Calculations on a C atom (in C4H10Al; bonded to 3 H and C; one of 2 alike) of reacted AlEt3 (split into C4H10Al (on O) and C2H5 (on Mo)) on Mo(110), with half a layer of O in threefold hollows (2×1) (coverage 0.89 per nm²) with r²SCAN on r²SCAN+rVV10 geometries (remark: other products may be lower) yield a C Bader charge (ground state) of -0.01 e, a Q_Bader of C (final state, incl. core-hole charge) of -1.08 e and a Bader electrons gained by the adsorbate upon core-hole creation (overestimates the charge transfer) of 0.31.